HSE06 run on Fr₂PtCl₆ [#225], Se-for-Cl substitution (Se_Cl), site fraction 1/24 (remark: doubtful) finished: computed maximum bandgap in the neighbourhood of the Fermi energy = 1.563 eV
GGA-PBEsol run on CeScSb [#139], (100) slab, film thickness 8.8 Å finished: γ_surf = 1.14 J/m^2
AM05 run on Ti₅Ge₃ [#193], Co-for-Ge substitution (Co_Ge), site fraction 1/12 finished: mean density of states in a window of roughly ±0.4 eV centred on E_F = 0.834 states/eV per atom
HSE06 run on CoCu₃Al₆ [#156], (11-20) slab, film thickness 8.1 Å finished: computed electronic band gap = 0.00 eV
LDA run on CuP₄ [#14], (010) slab, film thickness 9.7 Å (remark: doubtful) finished: mean density of states in a window of roughly ±0.2 eV centred on E_F = 0.344 states/eV per atom
r²SCAN run on Rh₂CoAl₄ [#123], neutral Al-site vacancy (V_Al), calculated in a cell of 28 atoms finished: average outward movement of the atoms coordinating the defect site = -0.014 Å, maximum displacement of a host atom from its unrelaxed position = 0.056 Å
r2SCAN+SOC run on Ti₄Ga₅Sn [#83], Ge-for-Ga substitution (Ge_Ga) (next to 5 Ga, 1 Sn and 6 Ti), site fraction 1/15 (remark: doubtful: it includes the strain energy of another functional's geometry) finished: ΔE_sub = 0.19 eV
MEAM (force field) run on WNi3 [P63/mmc], (0001) surface, 4.2 Å film finished: γ_surf = 1.76 J/m^2
r²SCAN run on Au₂Cu [#139], Ag-for-Au substitution (Ag_Au), site fraction 1/18 finished: unit-cell parameter a = 2.915 Å, lattice constant c = 10.97 Å, doped-site bond distance d_avg, averaged over the 12 nearest neighbours = 2.844 Å, volume change per atom = -0.046 %
SevenNet-0 (machine-learned potential) run on FePt2Zn [P4/mmm], (110) surface, 9.8 Å film finished: γ_surf = 0.99 J/m^2
r²SCAN run on VMnFeGa [#216], (110) slab, film thickness 4.0 Å (remark: doubtful) finished: average nearest-neighbor distance ⟨d_NN⟩ = 2.444 Å, separation of the film's two opposite outermost atomic planes = 2.300 Å, separation of the closest pair of atoms = 2.403 Å
GGA-PBEsol run on Mg₄AgIn₅ [#123] finished: ΔH_f = -0.10 eV/atom
rev-vdW-DF2 run on Re₂SSe₂Te [#2], two-dimensional structure, N = 2 layers finished: harmonic average of the effective mass of holes over crystal directions = 0.910 m_e
GGA-PBEsol run on Sc₅In₃N₈ [#65], neutral N-site vacancy (V_N) (next to 1 In and 5 Sc), 32-atom simulation cell, with respect to the elemental phases finished: ΔE_f = 3.15 eV
HSE06+D3(BJ) run on TiSnS₂Se₂ [#156], P-for-Se substitution (P_Se) (site 3 of 4), site fraction 1/16 finished: computed maximum bandgap in the neighbourhood of the Fermi energy = 0.294 eV, computed highest occupied to lowest unoccupied eigenvalue gap = 0.000 eV
PET-OMat-S (machine-learned potential) run on Sc₃As₂Te [#194], Br-for-Te substitution (Br_Te), site fraction 1/8 finished: ΔE_sub = 0.14 eV
HSE12 run on Cu₂InAlSe₄ [#121], (100) slab, film thickness 5.7 Å finished: ionization energy = 5.65 eV
HISS run on Sn₄PSe₃ [#139] finished: mean density of states in a window of roughly ±0.2 eV centred on E_F = 0.320 states/eV per atom
SCAN+rVV10 run on YRh₃Sn₂ [#183] finished: mean density of states in a window of roughly ±0.4 eV centred on E_F = 0.316 states/eV per atom
LDA run on MoCo₂Al [#225], neutral Co antisite on the Mo site (Co_Mo), calculated in a cell of 32 atoms finished: mean density of states in a window of roughly ±0.4 eV centred on E_F = 1.143 states/eV per atom, spin polarization ratio near the Fermi energy = -16.12 %, net spin magnetization integrated over the cell = 18.7 Bohr magnetons, largest on-site spin moment = 1.607 Bohr magnetons
HSE06 run on LaGa₃ [#12], (010) slab, film thickness 10.6 Å finished: computed electronic band gap = 0.00 eV
GGA-PBEsol run on SrIr₄In₆ [#121], (001) slab, film thickness 15.0 Å finished: γ_surf = 1.41 J/m^2
LDA+U run on KFeTi₂O₆ [#15], F-for-O substitution (F_O) (site 3 of 3), site fraction 1/24 (remark: not the ground state) finished: net spin magnetization integrated over the cell = 19 Bohr magnetons, largest on-site spin moment = 4.085 Bohr magnetons
r²SCAN run on Ti₂Bi [#139], (100) slab, film thickness 10.2 Å finished: γ_surf = 1.41 J/m^2